DFT results

[DFT-r2SCAN] Y2CuAl8 (space group P4/mmm, No. 123): E_form = -0.35 eV/atom
[DFT-r2SCAN] Pb2MgTeO8 (space group Cmmm, No. 65): E_form = -1.34 eV/atom
[r²SCAN+rVV10] AgClF2 (space group P-1, No. 2): E_form = -0.95 eV/atom
[r²SCAN+rVV10] K2Ag2Br5 (space group P4/mmm, No. 123): E_form = -1.06 eV/atom